DFT results

rev-vdW-DF2 gives MoPtSe6Sn (Cm) (remark: doubtful: the cell and its end members may not have kept one structure) an energy of mixing from Sn2PtSe6 and Mo2PtSe6 in the C2/m structure of 109.5 meV/atom.